Computed values

Within vdW-DF-C09, Li5ZnCu (C2, monoclinic) is found to have a calculated band gap of 0.00 eV.